Computed values

(2×1)-reconstructed Si(100) surface with each dimer atom capped by one Cl, surface Cl atom (bonded to Si of the adsorbate; 3.6 Å above the adsorbate-free surface's top heavy atom) beside reacted Si2H6 (split into ClH3Si (with Cl from the slab, with no bond to the surface) and SiH3 (on Si)), surface concentration Γ = 0.85 nm⁻² by r2SCAN+rVV10 (remark: other products may be lower) => substrate–adsorbate bond distance d(Cl–Si) 2.05 Å